At the rev-vdW-DF2 level, PdPt2V [P4/mmm] shows a DOS within ~0.4 eV of EF of 1.054 states/eV per atom, a spin polarisation in the vicinity of the Fermi level of 67.05 % and a maximum site-projected spin moment of 1.319 μB.
At the PBEsol level, NaAuO2 [C2/m] (remark: without LO-TO splitting) shows a maximum zone-center phonon frequency (no LO-TO splitting) of 580 1/cm.